Formula	System	Theory	Remark	Oxygen-17 quadrupolar coupling C_Q [MHz]
low-density amorphous InGaZnO4 (5.24 g/cm³)	O atom (bonded to 3 In; to 4 In without the defect; 2.93 Å from the defect) at an O vacancy holding one H (charge +1; as H on metal; the missing O was bonded to 2 In and 1 Ga; nearest metals Ga at 1.8 Å, In at 2.3 Å, In at 2.4 Å, Ga at 3.3 Å and In at 3.4 Å)	HSE06 on r2SCAN geometries	such values missed their lab check; a learned potential made the glass	4.26